First-principles data

We ran rev-vdW-DF2 on Mg substituting for one Co atom at a depth of 0.9 Å in Co/Si-terminated CoSi(100) (Mg displaced from the lattice site after relaxation) (remark: this method missed its lab check on pure metals; the clean slab may be magnetic) and found that its substitution energy of Mg for Co relative to solid Mg and ferromagnetic bulk Co is 0.54 eV. When a surface O atom (bonded to H and Si, and to Al of the adsorbate; donating an H bond to O; 0.5 Å below the adsorbate-free surface's top heavy atom) beside the adsorbed product of the step O-H* + AlCl3 → O-AlCl2* + HCl on amorphous SiO2 with 4.1 OH per nm² (coverage 0.69 per nm²) is calculated with HSE06 ΔSCF on r2SCAN+rVV10 geometries (remark: its lab check passed, but had no case like this; one small patch, and a learned potential made the glass; the surface is metastable, as it has a lower form; the product may have lower forms), the O 1s BE (vs. E$_{vac}$ of the adsorbate-free surface, one-point calibration to experiment) is 539.60 eV and the O 1s BE shift from the substrate signal is 1.43 eV. We ran LAK ΔSCF on r2SCAN geometries on a random atom in underdense amorphous InGaZnO$_4$ of density 5.24 g/cm³ (defectless) (remark: not checked against measurements; a learned potential made the glass) and found that its Ga 2p core-level shift (CLS) averaged over 16 sites and referenced to the mean Ga binding energy in the defect-free film is -0.04 eV, its Ga 2p core-level binding energy shift relative to the Ga average in the defect-free film (minimum over 16 sites) is -0.53 eV, its ΔBE(Ga 2p) relative to the Ga mean in the defect-free film (max of 16 sites) is 0.45 eV, its 1σ scatter in ΔE$_B$(Ga 2p) over 16 sites is 0.25 eV, its Ga 2p core-level shift (CLS) averaged over the 13 sites with 4 O as bonded neighbours and referenced to the mean Ga binding energy in the defect-free film is -0.02 eV and its Ga 2p core-level shift (CLS) averaged over the 3 sites with 5 O as bonded neighbours and referenced to the mean Ga binding energy in the defect-free film is -0.14 eV. When SiClN(CH$_3$)$_2$(ads) → SiN(CH$_3$)$_2$(ads) + Cl(ads) on Si-terminated CoSi$_2$(111) is calculated with rev-vdW-DF2 (remark: not checked against measurements), the surface reaction energy ΔE, each adsorbate in its own cell is 0.30 eV. When the mean spectrum of 8 random O atoms in amorphous In-Ga-Zn-O (In:Ga:Zn = 5:1:3) (non-defective cell, melt-quench realization 1, spectrum broadened by 1 eV, photon energies calibrated using the experimental ZnO peak) is calculated with r2SCAN with half a core hole (remark: such values missed their lab check; a learned potential made the glass), the O K-edge onset energy (σ = 0.25 Mb) is 531.51 eV, the spectral centroid E$_c$ of the oxygen K-edge absorption in the range 528 to 548 eV is 538.40 eV, the energy of the 1st of 2 peaks in the oxygen K-edge X-ray absorption spectrum is 534.0 eV and the absorption peak position E$_{peak}$ at the O K edge (peak 2 of 2) is 536.9 eV. We ran r2SCAN on r2SCAN+rVV10 geometries on a surface Y atom (bonded to 5 O, and to O of the adsorbate; 1.0 Å below the adsorbate-free surface's top heavy atom; one of 3 alike) beside reacted acetic acid (split into C2H3O2 (on Y) and H (on O)) on bare bixbyite Y2O3(111) (coverage 0.52 per nm²) (remark: other products may be lower) and found that its Q$_{Bader}$ of Y (ground state) is 2.22 e, its Bader charge of Y with the core hole (hole charge included) is 2.54 e and its difference between the highest and lowest initial-state Y 3d5/2 shifts of like atoms is 0.21 eV. When silicon-site lead (PbSi) in sinoite (disilicon dinitride oxide) is calculated with r2SCAN with HSE06 band edges (remark: such peaks were too low in GaN), the vertical emission energy for radiative hole capture by the -2 state is 2.03 eV. When the gas-phase reaction [Mo(NH2)4]2 → 2 Mo(NH2)4 is calculated with r2SCAN-D4//PBE0-D3(BJ) (remark: not checked against measurements; the functionals disagree widely; the program warned about an electronic state), the heat of dissociation at 298 K is 273.8 kJ mol⁻¹. When non-crystalline Ru$_{30}$Al$_{45}$O$_{25}$ (melt-quench model) is calculated with LDA on PBEsol geometries (remark: its elements have begun to separate, so it may depend on the cell's size; a learned potential made the glass), the N(E$_F$) is 0.43 states/(eV atom). When the gas-phase dissociative ionization e⁻ + CoF(NH2) → Co(NH2)⁺ + F + 2 e⁻ is calculated with B2GP-PLYP-D3(BJ)//ωB97X-D3(BJ) (remark: not checked against measurements), the thermodynamic threshold energy at 0 K is 12.75 eV. We ran B2GP-PLYP-D3(BJ)//ωB97X-D3(BJ) on the gas-phase dissociative ionization e⁻ + Mo(CO)2(PMe3) → Mo(CO)2⁺ + PMe3 + 2 e⁻ (remark: not checked against measurements) and found that its thermodynamic threshold energy at 0 K is 9.95 eV. We ran PBE0-D3(BJ)/SMD//B3LYP-D4 on the aqueous cleavage of the Si-Si bond of SiH(SiH3)2-SiH3 (a cluster model of silicon) by H3PO4 (3 further explicit waters, etchant at 1 mol/L, direct path with no adduct) (remark: this method missed its lab check) and found that its G$_{rel}$ of the reactant complex (RC) at 25 °C, with the infinitely separated reactants set to zero is 29.1 kJ mol⁻¹, its Gibbs energy of activation Δ‡G at 25 °C referenced to the separated reactants (Si–O bond making, Si–Si bond breaking, 2 hydrogen transfers) is 146.9 kJ mol⁻¹ and its ΔG of the product complex vs. separated reactants (25 °C) is -17.0 kJ mol⁻¹. We ran PBEsol ΔSCF on r2SCAN+rVV10 geometries on an I atom (bonded to Si of the surface) of intact adsorbed SiH2I2 on clean (010) face of orthorhombic NiSi (Pnma, shortest axis b) (surface coverage 0.89 nm⁻²) (remark: its lab check passed, but had no case like this; the thin slab distorts; the surface is metastable, as it has a lower form; partly dissociated, with a bond stretched by over 18%; at best metastable, as a reacted form is lower) and found that its I 3d5/2 binding energy (referenced to the Fermi level, calibrated to one measured line) is 619.67 eV. When the gas-phase dissociation Sn(hmds)2⁻ → Sn(hmds) + hmds⁻ (hmds: bis(trimethylsilyl)amido) is calculated with ωB97M-V//ωB97X-D3(BJ) (remark: not checked against measurements), the ΔE$_{diss}$(0 K) is 1.98 eV. When the gas-phase dissociative electron attachment e⁻ + GaCl2(OiPr) → GaCl2⁻ + OiPr is calculated with B2GP-PLYP-D3(BJ)//ωB97X-D3(BJ) (remark: not checked against measurements), the thermodynamic threshold energy at 0 K is 0.81 eV. When an extra H atom in amorphous Ti35Si22N43 (in one cell, at the most stable site, with nearby atoms Ti 1.82, Ti 1.90, Ti 2.07 Å away, without zero-point energy) is calculated with RPBE on rescaled r2SCAN geometries (remark: not checked against measurements; a learned potential made the glass), the energy of solution per solute atom at the most favorable site with respect to gas-phase H$_2$ is -0.33 eV. We ran PBEsol on r2SCAN+rVV10 geometries on anatase (TiO$_2$)_8 containing 4 substitutional Si at Ti positions (single SQS, zero stress, space group P2221, ideal anatase axes with a ≤ b) (remark: this method missed its lab check) and found that its electronic dielectric constant along a is 5.02, its relative permittivity at optical frequencies for E ∥ b is 5.02 and its c-axis electronic dielectric constant is 4.94. When the formation of Mo(NH$_2$)* and (CH$_3$)$_3$CN* from Mo((CH$_3$)$_3$CN)(NH$_2$)* on the Mo/N-terminated (001) facet of β-phase Mo$_2$N is calculated with harmonic transition-state theory on RPBE//rev-vdW-DF2, the log10 of the site-normalized backward rate constant in s⁻¹ at unit coverages, 300 °C is 8.8. We ran ωB97M-V//r2SCAN+rVV10 on the reaction Al(CH3)3* → Al vacancy + Al(CH3)3(g) at a top Al atom (originally bonded to 5 F) on α-AlF$_3$(11$\bar{2}$0) slab (lateral cell area of 1.39 nm²) (remark: not checked against measurements; a state may be metastable; includes a rearrangement of the surface) and found that its energy to desorb the etch product is 2.12 eV. We ran optB88-vdW//rev-vdW-DF2 on the loss of one F atom from adsorbed MoF$_2$ to the Mo(110) surface, leaving MoF* and F*, at a nitrogen precoverage of 8.0 atoms per nm² (simulation cell of 1.12 nm² in the surface plane) (remark: the same calculation in rev-vdW-DF2 missed its lab check on clean surfaces' barriers; the surface itself rearranges; only an estimate, as no saddle converged) and found that its activation barrier relative to the adsorbed reactant is 0.27 eV, its transition-state energy relative to the separately adsorbed products is 0.00 eV and its ΔE$_a$,app (covered − clean), with gas-phase reference states is -0.66 eV. When TiO$_2$ anatase (pseudomorphic (112) layer, biaxial strain ε$_∥$ = +0.5%, C2/c, indexed on the ideal anatase cell with b ≥ a, one domain, constant-strain conditions at 0 K) is calculated with r2SCAN+rVV10 with PBEsol's Born charges and ε∞ (remark: this method missed its lab check), the ⟨ε$_s$⟩ is 48.9, the out-of-plane static κ is 49.5, the a-axis static dielectric constant is 59.3, the b-axis static dielectric constant is 59.3 and the static permittivity ε$_c$ is 28.1. We ran optB88-vdW//rev-vdW-DF2 on the reaction BOH* → OH* + B* on W(110) (remark: the same calculation in rev-vdW-DF2 missed its lab check) and found that its activation barrier relative to the adsorbed reactant is 1.24 eV. We ran HSE06 on aluminum-site cobalt (CoAl) in aluminium nitride and found that its shortest Co–N separation, defect charge -2 is 2.03 Å and its Co dopant offset from the lattice site at q = -2 is 0.07 Å. We ran CCSD(T)//PBE0-D3(BJ) on the gas-phase reaction Sn(iPrCp)2 → Sn(iPrCp) + iPrCp (remark: not checked against measurements) and found that its bond strength as the dissociation enthalpy at T = 298 K is 279.0 kJ mol⁻¹. We ran r2SCAN+rVV10 on polar orthorhombic (Pca21) ZrO2 with Ca on 3.12% of the cation sites and Mo on 3.12% of the cation sites (stress-free, one quasi-random Zr30CaMoO64 cell, uniform polarization reversal through the tetragonal structure) (remark: not checked against measurements) and found that its barrier height for polarization switching is 28.1 meV per formula unit, its energy of the polarization-reversed state with respect to the starting state, for a fixed dopant arrangement is -4.3 meV per formula unit and its ½ΔP on switching, c-axis component is 52.6 μC/cm2. We ran LAK on r2SCAN geometries on an In atom (bonded to 5 O; to 6 O without the defect; 2.52 Å from the defect) at interstitial H (charge +1; as a hydroxyl; nearest metals Zn at 2.3 Å, In at 2.5 Å, Zn at 2.6 Å, In at 2.7 Å and Zn at 3.2 Å) in amorphous In-Ga-Zn-O (In:Ga:Zn = 1:1:2) (remark: such values missed their lab check, which had only other elements; a learned potential made the glass) and found that its indium-115 quadrupolar coupling C_Q is 240 MHz. We ran PBEsol ΔSCF on r2SCAN+rVV10 geometries on an Al atom (in AlCl2; bonded to 2 Cl, and to 2 O of the surface) of the adsorbed product of the step O-H* + AlCl3 → O-AlCl2* + HCl on hydroxylated wurtzite ZnO(0001) (5.6 bridging OH/nm²) (surface coverage 0.92 nm⁻²) (remark: its lab check passed, but had no case like this; the slab has an unscreened polarization field; the slab's own field lowers the top's lines by roughly 0.2 eV against the substrate's; its calibration, in a metal, may not carry over; the product may have lower forms) and found that its Al 2p3/2 BE (vs. E$_{vac}$ of the adsorbate-free surface, one-point calibration to experiment) is 77.27 eV. When the reaction C6H6N* + H2O → aniline + OH* at a full inhibitor layer of aniline (bound by aniline + OH* → C6H6N* + H2O; 2.3 per nm²) on m-ZrO$_2$($\bar{1}$11) hydroxylated with 4.5 bridging OH nm⁻² (in-plane cell area 1.33 nm², pressure of the gas 10 Pa) is calculated with transition-state theory on HSE06-D3(BJ)//r2SCAN+rVV10 (remark: r2SCAN+rVV10 missed its lab check on layers' densities and losses), the log10 of the net rate per site in s⁻¹ at 150 °C, ignoring competing reactions is -2.0, the log10 of the net rate per site in s⁻¹ at 250 °C, ignoring competing reactions is 1.8, the log10 of the net rate per site in s⁻¹ at 350 °C, ignoring competing reactions is 3.1 and the log10 of the net rate per site in s⁻¹ at 450 °C, ignoring competing reactions is 3.4. When the reaction La(CO)* + CO(g) → La(CO)2* at a top La atom (originally bonded to 9 F) on LaF$_3$(0001) slab (lateral cell area of 1.33 nm²) is calculated with HSE06-D3(BJ)//r2SCAN+rVV10 (remark: not checked against measurements; a state may be metastable), the reaction energy of ligand uptake is 2.64 eV. We ran r2SCAN+rVV10 with HSE06 band edges on interstitial Ti in 2H-MoS2 [P63/mmc] (remark: a lower state may be missing; a charge may not be stable) and found that its most positive stable charge is 3 e. We ran r2SCAN on the tungsten monocarbide (10$\bar{1}$0) surface [P$\bar{6}$m2, no. 187] (outermost carbon atom on the C-terminated face of a relaxed 17.7 Å WC-type slab, 1×1 surface unit cell, cut between layers 1.68 Å apart, back face W-terminated) and found that its z − z$_{bulk}$ (z along the outward surface normal) is -0.21 Å, its displacement parallel to the surface from the ideal bulk site is 0.00 Å, its Bader charge is -1.22 e and its minimum C-W distance is 2.12 Å. When Ba$_2$PdP$_3$ [P2$_1$/c, no. 14] (r2SCAN-relaxed structure, a < b < c) is calculated with PBEsol + Boltzmann transport with a constant relaxation time (remark: the same calculation in r2SCAN missed its lab check on Hall coefficients for a constant mean free path; without dispersion, so weakly bound layers or chains may lie too far apart; a component's sign depends on the scattering that is assumed; so anisotropic that a polycrystal's value can lie far from the mean), the direction-averaged ordinary low-field Hall coefficient R$_H$ at 295 K (negative for electrons) is 13.1 ×10⁻¹⁰ m³/C.